Calculated properties

formula; symmetry; system; method; remark; computed E_gap (HOMO-LUMO) [eV]
CdZn5O6; Cm; N substituting for O (site 5 of 6), 8.33% N; TPSSh; doubtful: the run may have ended in a false, metastable or unconverged electronic or spin state; 0.000
Cd3Hg2S3Se2; C2; Tl substituting for Hg, 1 in 6; mTASK; -; 0.000
stannite silver zinc tin sulfide; -; Cd atom occupying an Ag lattice site (CdAg), substitution level 1/8; SCAN+rVV10; -; 0.000
trigonal TiPt3S8; P-3m1, trigonal; neutral S vacancy (VS) (site 2 of 4), 48-atom supercell; r²SCAN+D3(BJ); -; 0.081
In2Al4N5As; No. 156; Er dopant on an In site (site 2 of 2), 1-in-8 replacement; r2SCAN; -; 0.000
monoclinic W9TlSi17; C2, monoclinic; -; HSE06; -; 0.000
HfRh3B; Pm-3m; Sc substituting for Hf, 1 in 7; HSE06; -; 0.000
α-mercuric sulfide; -; Si atom occupying a Hg lattice site (SiHg), substitution level 1/12; LDA; -; 0.000